Simulation summary

- Ni5O7Si (R3m, no. 160): r²SCAN+U formation energy -1.6 eV atom⁻¹
- double perovskite La2LiMoO6: r²SCAN+U formation energy -3.0 eV atom⁻¹
- chromium arsenide (CrAs) (P63/mmc, no. 194): DFT (r2SCAN) formation energy -0.4 eV atom⁻¹
- C8Sc3Zr6 (P1, no. 1): DFT (LDA) formation energy -0.8 eV atom⁻¹
- α-lanthanum metaborate: hybrid DFT (HSE06) formation energy -2.9 eV atom⁻¹
- C2NRe4 (P63/mmc, no. 194): DFT (r2SCAN) formation energy 0.2 eV atom⁻¹
- K2O9Os2 (P21, no. 4): DFT (r2SCAN) formation energy -1.3 eV atom⁻¹
- Bi2Ca5O2 (Imma, no. 74): DFT (r2SCAN) formation energy -2.0 eV atom⁻¹
- Cu2NiSr3 (Cmcm, no. 63): DFT (r2SCAN) formation energy 0.0 eV atom⁻¹
- PtSiSn (F-43m, no. 216): DFT (r2SCAN) formation energy -0.3 eV atom⁻¹
- AsFe4Ga (P-62m, no. 189): DFT (r2SCAN) formation energy 0.0 eV atom⁻¹
- thallium(I) pyrophosphate (Tl4P2O7) (P-3m1, no. 164): DFT (r2SCAN) formation energy -1.8 eV atom⁻¹